Computed values

SnZnS<sub>2</sub>, Cu at the Zn position in a sheet, 1 in 8 by MACE-MPA-0+D3(BJ) (machine-learned potential) → substitutional energy 0.96 eV
Au5Ag2In6Sb2 [P1], Ge substituting for In (site 4 of 6), 1 in 12 by r²SCAN → substitutional energy 0.89 eV
BaIrIn<sub>2</sub> [R3m], Ge at the In position (site 2 of 2), 1 in 16 by PET-OMAD-S (machine-learned potential) → substitutional energy -0.21 eV
MnRhP [P-62m], As at the P position (next to 3 Mn and 6 Rh), 1 in 9 by PET-OMat-S (machine-learned potential) → substitutional energy 0.98 eV
LaRh<sub>2</sub>CoB [P2/m], Fe at the Co position, 1 in 6 by r²SCAN → substitutional energy 0.48 eV
β-Sr<sub>2</sub>SiO<sub>4</sub>, Ge at the O position (site 3 of 4), 1 in 16 by GGA-PBEsol → substitutional energy 8.36 eV
CaRuFeSi<sub>2</sub> [I-4m2], Os at the Fe position, 1 in 5 by GGA-PBEsol → substitutional energy -0.15 eV
MgLa<sub>2</sub>Sn<sub>9</sub> [P4/mmm], Ga at the Sn position (site 3 of 4), 1 in 18 by HSE06 (remark: doubtful: it includes the strain energy of another functional's geometry) → substitutional energy 0.12 eV
SrYIr<sub>4</sub> [F-43m], La at the Sr position, 1 in 4 by HSE06 → substitutional energy -1.54 eV
Cu2Sb-type MnAlGe [P4/nmm], As at the Ge position, 1 in 8 by optPBE-vdW (remark: doubtful: it includes the strain energy of another functional's geometry) → substitutional energy 0.14 eV
ilmenite-type NiTiO<sub>3</sub>, Bi at the Ti position, 1 in 8 by r2SCAN+rVV10 (remark: not the ground state) → substitutional energy 8.11 eV
ZnGePAs [Cc], Te at the P position, 1 in 8 by r²SCAN (remark: doubtful) → substitutional energy 1.21 eV
MgZr<sub>2</sub>Ir<sub>3</sub> [P4/mmm], Ni at the Ir position (next to 6 Ir, 4 Mg and 4 Zr), 1 in 12 by TM (remark: doubtful: it includes the strain energy of another functional's geometry) → substitutional energy 0.88 eV
NbRh [Pmma], Cr at the Nb position (site 1 of 2), 1 in 12 by r2SCAN+rVV10 (remark: doubtful: it includes the strain energy of another functional's geometry) → substitutional energy 0.66 eV
Sr<sub>2</sub>AuAl<sub>7</sub> [P4mm], Ga at the Al position (site 1 of 5), 1 in 28 by LDA (remark: doubtful: it includes the strain energy of another functional's geometry) → substitutional energy -0.31 eV
Ba<sub>5</sub>Bi<sub>2</sub>O<sub>2</sub> [P4/mmm], As at the Bi position (12-fold site), 1 in 8 by r²SCAN → substitutional energy 0.18 eV
wurtzite GaN [P6<sub>3</sub>mc], vanadium at the Ga position, 1 in 24 by PET-OMat-S (machine-learned potential) → substitutional energy 0.28 eV
C15 NbCr<sub>2</sub>, Ir at the Cr position, 1 in 16 by r²SCAN → substitutional energy -1.17 eV
C11b Cr<sub>2</sub>Al, Hf at the Cr position, 1 in 18 by PET-OMat-S (machine-learned potential) → substitutional energy 1.13 eV
MgGeP2 [I-42d], Au substituting for Ge, 1 in 8 by GGA-PBEsol → substitutional energy 2.19 eV
1T-NbS2 [P-3m1], Se substituting for S, 1 in 18 by optB88-vdW (remark: doubtful: it includes the strain energy of another functional's geometry) → substitutional energy 0.62 eV
zinc-blende InAs, Re at the In position, 1 in 16 by HSE06 (remark: doubtful: it includes the strain energy of another functional's geometry) → substitutional energy 3.12 eV
GaB<sub>5</sub>P<sub>6</sub> [P1], Hg at the B position (site 3 of 5), 1 in 10 by r²SCAN → substitutional energy 3.44 eV
PdPtNi2Ge2 [P4mm], Cu substituting for Pd, 1 in 4 by r²SCAN → substitutional energy 1.28 eV
δ-MoN [P63mc], Al substituting for Mo (site 1 of 2), 1 in 16 by PET-OMAD-S (machine-learned potential) → substitutional energy 0.13 eV
Sc<sub>4</sub>CNSe<sub>2</sub> [P2/m], vanadium at the Sc position (next to 2 C and 1 N), 1 in 16 by GGA-PBEsol → substitutional energy 1.91 eV
TaNbW4 [P-3m1], Zr substituting for Ta, 1 in 6 by PET-OMAD-S (machine-learned potential) → substitutional energy 0.63 eV
Fr<sub>3</sub>K<sub>2</sub>AgSb<sub>2</sub> [R-3m], P at the Sb position, 1 in 8 by r²SCAN → substitutional energy 0.83 eV
ScHf<sub>4</sub>N<sub>5</sub> [C2/m], P at the N position (site 1 of 3), 1 in 15 by HSE06 → substitutional energy 3.06 eV
TiMo<sub>2</sub>Al<sub>8</sub> [Cm], Cr at the Mo position (next to 12 Al), 1 in 10 by SevenNet-l3i5 (machine-learned potential) → substitutional energy 0.62 eV
Ba<sub>2</sub>LaSbO<sub>6</sub> [C2/m], Ge at the Sb position, 1 in 4 by r2SCAN+rVV10 → substitutional energy 2.16 eV
SrGaSi [P-6m2], Ge at the Ga position, 1 in 8 by r²SCAN → substitutional energy 0.49 eV